DFT results

* hydroxylated monoclinic HfO2(001), with 7.6 bridging OH per nm², then modified (OH replaced by F: 5.7 per nm²), recoil ejection of Hf from the surface, kick along the outward normal to the Hf atom, which has 4 Hf-O and 2 Hf-F bonds to the surface and lies 1.16 Å below the highest atom, 1.06 nm² cell at 0 K, one trajectory after a recoil of 21.52 eV, the departing fragment being the kicked atoms with any ligands that hung on them, less any that have broken away: r2SCAN molecular dynamics (remark: may be off, as the trajectory didn't conserve energy well) force pulling the departing fragment back (at 281.5 fs) 3.28 eV/Å, force pulling the departing fragment back (at 310 fs) -2.11 eV/Å, force pulling the departing fragment back (at 334 fs) 2.84 eV/Å